Computed values

* MgNbCo₂ (P4/mmm): PET-OMat-S (machine-learned potential) lowest optical phonon at the zone centre (negative if imaginary) 157.1 cm⁻¹
* Hf₂ZrSSe₅ (Cm): rVV10 volume 25.4 Å³ per atom